Crystal & Symmetry & Case & Theory & Remark & Result \\
\hline
Rb7InGe8Te12 & R3 & no spin & r²SCAN+rVV10 & - & ρ_calc 4.66 g/cm3; cohesive energy (E_coh) 3.02 eV/atom \\
Ga2V2S5 & R3m & start: r²SCAN & DFT (r²SCAN) & - & band gap of the r2SCAN starting point for G0W0 0.72 eV \\
RhSr₃O₅ & Pcca & - & DFT-r2SCAN & - & ρ_calc 5.64 g/cm3; decomposition energy ΔE_d (compound minus competing phases) 21 meV/atom; cohesive energy (E_coh) 5.16 eV/atom; density of states at the Fermi level 0.30 per eV per atom \\
RuAuF₇ & C2/m & - & r²SCAN+rVV10 & - & total magnetic moment per atom 0.00 μB/atom \\
AgMn₅Ge₄ & P31m & - & DFT-r2SCAN & the magnetic order is undecided & site magnetic moment (max.) 3.69 μ_B; μ_0M_s 0.00 T; absolute value of the spin polarization at E_F 0.00 %; energy gain of the FM state over the most stable alternative spin configuration -1 meV per magnetic atom \\
CrAlCu₂O₄ & P3̄m1 & - & r²SCAN+U & - & formation energy per atom -2.06 eV/atom \\
Nb₄CaO₆ & P4/mmm & - & PBEsol+DMFT at 600 K, paramagnetic & - & DMFT mass enhancement 1.13; DMFT Sommerfeld coefficient C_el/T per formula unit 8.4 mJ/(mol K²); DMFT instantaneous local magnetic moment 1.54 μ_B; long-lived local magnetic moment (DMFT) 0.14 μ_B; DMFT gap in the paramagnetic phase 0.0 eV \\
Li8LuScTi4Te13 & P3m1 & - & DFT-r2SCAN & - & volume 24.9 Å³ per atom \\